DFT results

PBE0-D3(BJ) gives gaseous CF2O a R(C-O) of 1.17 Å and a R(C-F) of 1.31 Å. ωB97X-D3(BJ) predicts that gaseous COBr2⁺ (doublet, in loosely held pieces, cation of: carbonyl bromide) has a R_C–O of 1.118 Å and a distance between the closest pair of carbon and bromine atoms of 1.733 Å.